{"formula": "bare Ru(0001)", "case": "reaction AlMe2(OiPr) → AlMe(OiPr)* + Me* (AlMe2(OiPr) = isopropoxodimethylaluminium) at a full inhibitor layer of butanethiol (bound by BuSH → C4H9S* + ½ H2; 5.7 per nm²), less one molecule per cell,, 1.57 nm² cell, gas at 10 Pa", "xc": "transition-state theory on optB88-vdW//r²SCAN+rVV10", "remark": "not checked against measurements; from a constrained structure, not a true saddle; the product can fall back, so it assumes a further step that takes 1 s; the top may be a constrained point on the way into the layer; with estimated vibrations", "log10 of net reaction events per site per second at 150 °C, disregarding competing reactions": -1.1, "log10 of net reaction events per site per second at 250 °C, disregarding competing reactions": -3.9, "log10 of net reaction events per site per second at 350 °C, disregarding competing reactions": -5.7}
{"formula": "orthorhombic Pca2_1 Hf0.5Zr0.5O2 with La and Si on 12.5% and 6.25% of the cation sites and compensating V_O on 3.12% of the O sites", "case": "zero stress, single Hf13Zr13La4Si2O62 SQS, single domain, axis 1 ∥ long axis, axis 3 ∥ P (fluorite reference)", "xc": "PBEsol", "remark": "not checked against measurements", "elastic stiffness constant C44 [GPa]": 54, "elastic stiffness constant C55 [GPa]": 43, "elastic stiffness constant C66 [GPa]": 50}